* orthorhombic InAg₃ [No. 65], neutral silver monovacancy (site 1 of 2), 32-atom simulation cell, +0.5% equibiaxial strain parallel to (110): GGA-PBEsol mean radial shift ⟨Δr⟩ of the defect's first neighbours (negative if inward) -0.033 Å, largest atomic shift in the host crystal 0.072 Å
* cubic Co₂₁Mn₂B₆ [No. 225], neutral manganese-on-cobalt antisite (12-fold site), 29-atom simulation cell: GGA-PBE mean radial shift ⟨Δr⟩ of the defect's first neighbours (negative if inward) 0.027 Å, largest atomic shift in the host crystal 0.027 Å
* monoclinic ZnTiTe₄ [No. 10], neutral titanium monovacancy, 24-atom simulation cell: GGA-PBEsol mean radial shift ⟨Δr⟩ of the defect's first neighbours (negative if inward) 0.241 Å, largest atomic shift in the host crystal 0.620 Å
* orthorhombic TaHfSi [No. 62], neutral hafnium monovacancy, 24-atom simulation cell: GGA-PBEsol mean radial shift ⟨Δr⟩ of the defect's first neighbours (negative if inward) -0.027 Å, largest atomic shift in the host crystal 0.090 Å
* Ga2AlP3 [P3m1], neutral Al vacancy, 24-atom cell: GGA-PBE mean radial shift ⟨Δr⟩ of the defect's first neighbours (negative if inward) -0.022 Å, largest atomic shift in the host crystal 0.059 Å
* Sc3AlN4 [R-3m], neutral N vacancy (next to 3 Al and 3 Sc), 32-atom cell: r²SCAN mean radial shift ⟨Δr⟩ of the defect's first neighbours (negative if inward) 0.072 Å, largest atomic shift in the host crystal 0.096 Å
* monoclinic InAl₅N₆ [No. 10], neutral aluminum monovacancy (site 3 of 3), 24-atom simulation cell: GGA-PBEsol mean radial shift ⟨Δr⟩ of the defect's first neighbours (negative if inward) 0.093 Å, largest atomic shift in the host crystal 0.112 Å
* tetragonal Al₂InScN₄ [No. 82], neutral scandium-on-indium antisite, 32-atom simulation cell: GGA-PBEsol mean radial shift ⟨Δr⟩ of the defect's first neighbours (negative if inward) -0.065 Å, largest atomic shift in the host crystal 0.065 Å
* monoclinic Ti₅CN₄ [No. 12], neutral carbon-on-nitrogen antisite (site 2 of 2), 30-atom simulation cell: r²SCAN mean radial shift ⟨Δr⟩ of the defect's first neighbours (negative if inward) -0.016 Å, largest atomic shift in the host crystal 0.027 Å
* cubic AuTa₅S [No. 216], neutral sulfur monovacancy, 28-atom simulation cell: GGA-PBE mean radial shift ⟨Δr⟩ of the defect's first neighbours (negative if inward) -0.094 Å, largest atomic shift in the host crystal 0.123 Å
* α-quartz SiO2 [P3221], neutral Si vacancy, 27-atom cell: GGA-PBE mean radial shift ⟨Δr⟩ of the defect's first neighbours (negative if inward) -0.094 Å, largest atomic shift in the host crystal 0.461 Å
* rhombohedral gallium germanium telluride [No. 166], neutral tellurium-on-germanium antisite, 24-atom simulation cell: r2SCAN+D3(BJ) mean radial shift ⟨Δr⟩ of the defect's first neighbours (negative if inward) 0.307 Å, largest atomic shift in the host crystal 0.346 Å
* monoclinic Ti₂Zr₂HfN₅ [No. 12], neutral hafnium-on-zirconium antisite, 30-atom simulation cell: r²SCAN mean radial shift ⟨Δr⟩ of the defect's first neighbours (negative if inward) -0.031 Å, largest atomic shift in the host crystal 0.039 Å
* monoclinic SnSi₄C₅ [No. 8], neutral silicon monovacancy (site 3 of 4), 30-atom simulation cell: GGA-PBEsol mean radial shift ⟨Δr⟩ of the defect's first neighbours (negative if inward) 0.223 Å, largest atomic shift in the host crystal 0.248 Å
* hexagonal ScBC [No. 194], neutral boron monovacancy, 24-atom simulation cell: r²SCAN mean radial shift ⟨Δr⟩ of the defect's first neighbours (negative if inward) 0.069 Å, largest atomic shift in the host crystal 0.091 Å
* trigonal InGaCu₂O₄ [No. 164], neutral gallium monovacancy, 32-atom simulation cell: GGA-PBEsol mean radial shift ⟨Δr⟩ of the defect's first neighbours (negative if inward) 0.199 Å, largest atomic shift in the host crystal 0.231 Å
* orthorhombic yttrium orthoaluminate [No. 74], neutral yttrium monovacancy, 40-atom simulation cell: GGA-PBEsol mean radial shift ⟨Δr⟩ of the defect's first neighbours (negative if inward) 0.160 Å, largest atomic shift in the host crystal 0.171 Å
* trigonal ZnCuO₂ [No. 156], neutral oxygen monovacancy (next to 3 Cu and 1 Zn), 36-atom simulation cell: LDA mean radial shift ⟨Δr⟩ of the defect's first neighbours (negative if inward) 0.471 Å, largest atomic shift in the host crystal 0.792 Å
* epsilon-dititanium nitride [No. 136], neutral nitrogen monovacancy, 24-atom simulation cell: GGA-PBEsol mean radial shift ⟨Δr⟩ of the defect's first neighbours (negative if inward) 0.028 Å, largest atomic shift in the host crystal 0.060 Å
* tetragonal VTiO₄ [No. 113], neutral vanadium monovacancy, 24-atom simulation cell: GGA-PBEsol mean radial shift ⟨Δr⟩ of the defect's first neighbours (negative if inward) 0.142 Å, largest atomic shift in the host crystal 0.286 Å
* ε-hafnium dihydride, neutral hydrogen monovacancy, 48-atom simulation cell: r²SCAN mean radial shift ⟨Δr⟩ of the defect's first neighbours (negative if inward) -0.034 Å, largest atomic shift in the host crystal 0.050 Å
* trigonal PtSnHfSe₆ [No. 156], neutral hafnium-on-platinum antisite, 36-atom simulation cell: PBE+D3(BJ) mean radial shift ⟨Δr⟩ of the defect's first neighbours (negative if inward) 0.150 Å, largest atomic shift in the host crystal 0.278 Å
* Fe2Ni [Immm], neutral Fe vacancy, 27-atom cell: GGA-PBEsol mean radial shift ⟨Δr⟩ of the defect's first neighbours (negative if inward) -0.027 Å, largest atomic shift in the host crystal 0.122 Å
* TiSi2O6 [C222], neutral O vacancy (next to 2 Si), 36-atom cell: GGA-PBEsol mean radial shift ⟨Δr⟩ of the defect's first neighbours (negative if inward) -0.309 Å, largest atomic shift in the host crystal 0.353 Å